Computed values

TiN (Fm-3m), free-standing (100) slab, 0.64 nm thick,, 3 atomic planes, ordered array of 5.6 Cl adatoms per nm² on the upper surface by PBEsol on rescaled r2SCAN geometries (remark: not checked against measurements) -> chlorine adsorption energy ΔE_ads per adatom (referenced to ½ Cl2, negative if favorable, without zero-point correction) -2.02 eV
CoSi2 (Fm-3m), free-standing (111) slab, 1.23 nm thick,, 12-atomic-layer slab, Si-terminated on both sides, unrelaxed spacing of 0.77 Å to the subsurface Co layer, ordered Cl adlayer of 8.2 atoms/nm² on the top surface by PBEsol on rescaled r2SCAN geometries (remark: not checked against measurements) -> chlorine adsorption energy ΔE_ads per adatom (referenced to ½ Cl2, negative if favorable, without zero-point correction) -1.82 eV
NiAl (Pm-3m), free-standing 0.72 nm thick (100) film, 5 atomic layers, both faces Al-terminated, with 6.1 Cl atoms/nm² adsorbed in an ordered layer on the top face by RPBE on rescaled r2SCAN geometries (remark: not checked against measurements) -> chlorine adsorption energy ΔE_ads per adatom (referenced to ½ Cl2, negative if favorable, without zero-point correction) -2.54 eV
Rh (Fm-3m), free-standing (110) slab, 0.67 nm thick,, 5 atomic planes, ordered array of 9.8 Cl adatoms per nm² on the upper surface by RPBE on rescaled r2SCAN geometries (remark: not checked against measurements; the adsorbed atoms are so close that they probably repel and overlap) -> chlorine adsorption energy ΔE_ads per adatom (referenced to ½ Cl2, negative if favorable, without zero-point correction) -0.90 eV